Simulation summary

formula & space group & case & theory & remark & result \\
\hline
zinc-blende GaAs & F$\bar{4}$3m, No. 216 & (C$_{As}$–V$_{Ga}$) defect complex, net magnetization 2 μB (q = -2), 1 μB (q = -3) & DD-r2SCAN & the pair isn't bound at some charges & mass-weighted displacement ΔQ between the charge states (-2/-3) 2.95 amu^½ Å; largest displacement of an atom between the charge states (-2/-3) 0.19 Å \\
zinc-blende GaP & F-43m & Rh on Ga's site, net spin 0 μB at charge +2 and 1 μB at charge +1 & HISS & - & mass-weighted displacement ΔQ between the charge states (+2/+1) 2.13 amu^½ Å; largest displacement of an atom between the charge states (+2/+1) 0.15 Å \\
2H-AlN & - & Al$_{N}$ defect, net magnetization 0 μB (q = +4), 1 μB (q = +3) & DD-r2SCAN & the same atoms are lower as another defect; one charge is never the lowest (negative U); an unsure charge correction & mass-weighted displacement ΔQ between the charge states (+4/+3) 5.06 amu^½ Å; largest displacement of an atom between the charge states (+4/+3) 0.74 Å \\
cubic BAs & - & As$_{B}$ defect, net magnetization 0 μB (q = +2), 1 μB (q = +1) & HSE & - & mass-weighted displacement ΔQ between the charge states (+2/+1) 0.77 amu^½ Å; largest displacement of an atom between the charge states (+2/+1) 0.04 Å \\